Computed values

SrMg3Ag2 (P6/mmm, no. 191) by MS-B86bl → density of states N(E) averaged over approximately EF ± 0.4 eV 0.499 states/eV per atom
TaNbW2Co6Ni6 (Imm2) by r2SCAN+rVV10 → density of states N(E) averaged over approximately EF ± 0.4 eV 0.681 states/eV per atom
HfMoGe (Pnma, no. 62) by HSE06 → density of states N(E) averaged over approximately EF ± 0.4 eV 0.329 states/eV per atom
TiGaAl (I41/amd, no. 141) by r2SCAN+D3(BJ) → density of states N(E) averaged over approximately EF ± 0.4 eV 0.403 states/eV per atom
europium sesquioxide (C2/m, no. 12), Zr_Eu (site 3 of 3), 1 out of 12 by PBEsol → density of states N(E) averaged over approximately EF ± 0.4 eV 1.943 states/eV per atom, spin polarization near EF 100 %, total spin magnetic moment of the cell 67 μB, largest local magnetic moment (spin contribution) 6.112 μB
ScPd7Ga2 (I4/mmm, no. 139), Li_Pd (4-fold site), 14.3% Li doping by HSEsol → density of states N(E) averaged over approximately EF ± 0.4 eV 0.266 states/eV per atom
WMo11 (Immm, no. 71), neutral V_Mo (site 5 of 5), cell size N_atoms = 24 by PBEsol → density of states N(E) averaged over approximately EF ± 0.4 eV 0.680 states/eV per atom
VBr2I (Cmcm) by r2SCAN+D3(BJ) (remark: doubtful: the cells may differ in a second way, such as a distortion that only some of them made, so their differences needn't come from the stated change) → density of states N(E) averaged over approximately EF ± 0.4 eV 0.403 states/eV per atom, spin polarization near EF 98.83 %
Zr6BiSb (Pm-3) by r2SCAN-L → density of states N(E) averaged over approximately EF ± 0.4 eV 1.322 states/eV per atom
Sr2Pt4AlSi3 (P-4m2, no. 115) by HSE06 → density of states N(E) averaged over approximately EF ± 0.4 eV 0.437 states/eV per atom
Mg5PdZn2 (Fmmm, no. 69), Ag_Pd, 1 out of 4 by optB88-vdW (remark: doubtful) → density of states N(E) averaged over approximately EF ± 0.4 eV 0.302 states/eV per atom
HfNbN2 (Pbcm, no. 57), neutral Hf_Nb, cell size N_atoms = 32 by N12 → density of states N(E) averaged over approximately EF ± 0.4 eV 0.324 states/eV per atom
BaAu2GaGe (Cmme, no. 67), Sn_Ga, 1 out of 6 by r²SCAN → density of states N(E) averaged over approximately EF ± 0.4 eV 0.454 states/eV per atom
Ta2NbV2N5 (P3m1, no. 156), Ti_V (site 1 of 2), 1 out of 8 by PBEsol → density of states N(E) averaged over approximately EF ± 0.4 eV 0.258 states/eV per atom
BaAuCu (P-6m2, no. 187), neutral V_Au, cell size N_atoms = 24 by r²SCAN (remark: doubtful) → density of states N(E) averaged over approximately EF ± 0.4 eV 0.427 states/eV per atom
In3GaBi4 (P-43m), Si substituting for Ga, 1 in 4 by r²SCAN → density of states N(E) averaged over approximately EF ± 0.4 eV 0.419 states/eV per atom